First-principles data

[vdW-DF2] ZnPbSSe in R3m (remark: doubtful: it includes the strain energy of another functional's geometry): ΔH_f = -0.59 eV per atom